Within PBEsol, ZnBiS2I in C2/m is found to have a bulk modulus of 43 GPa.
Sr₂PdLiN in #123 was studied in HSE06, where its bulk modulus equals 49 GPa.
Within r2SCAN, Ba₂ScZrO₆ in #225 is found to have a bulk modulus of 142 GPa.
Ag2B2Te3Se in C2 was studied in PBEsol, where its bulk modulus equals 62 GPa.
W4SeS3Te4 in Cm was studied in HSE06+D3(BJ), where its bulk modulus equals 63 GPa.
Within Stillinger-Weber (force field), HgCd3S2Te2 in P3m1 is found to have a bulk modulus of 48 GPa.
NbW₄MoC₆ in #187 was studied in PET-OMat-S (machine-learned potential), where its bulk modulus equals 351 GPa.
Within PBEsol, ZnCdGeSiAs₄ in #82 is found to have a bulk modulus of 66 GPa.
Within HSEsol, ordered BaMg₁.₅Zn₀.₅ in #166 is found to have a bulk modulus of 24 GPa.
CsNa₂TaS₄ in #121 was studied in Hartree-Fock, where its bulk modulus equals 18 GPa.
ordered W₂.₅Mo₀.₅Si in #115 was studied in PET-MAD-S 1.6 (machine-learned potential), where its bulk modulus equals 246 GPa.
Within PET-OMAD-S (machine-learned potential), BaVPO₆ in #149 is found to have a bulk modulus of 118 GPa.
GeSiO4 in Cmmm was studied in r2SCAN, where its bulk modulus equals 281 GPa.
Within PBEsol, TaNi in P4/nmm is found to have a bulk modulus of 230 GPa.
Within PBEsol, Nb₄InGeN₂ in #187 is found to have a bulk modulus of 190 GPa.
Within rev-vdW-DF2, HfPt₂S₄Se₂ in #164 is found to have a bulk modulus of 45 GPa.
SrPdZnGa₂ in #119 was studied in PBEsol, where its bulk modulus equals 70 GPa.
Within PBEsol, Sc2ZnAl in Pmma is found to have a bulk modulus of 83 GPa.
Cd₂HgZnTe₄ in #156 was studied in HISS, where its bulk modulus equals 45 GPa.
Within PBEsol, Ti6Zn2C in P4/mmm is found to have a bulk modulus of 137 GPa.
Within PET-MAD-S 1.6 (machine-learned potential), In₆PSb₅ in #156 is found to have a bulk modulus of 46 GPa.
Within SevenNet-l3i5 (machine-learned potential), Lu₂Ni₂Ga in #71 is found to have a bulk modulus of 102 GPa.
VCr₃S₆ in #148 was studied in MACE-MPA-0 (machine-learned potential) (remark: not the ground state), where its bulk modulus equals 64 GPa.
Within rVV10, NbWS₃Se in #156 is found to have a bulk modulus of 55 GPa.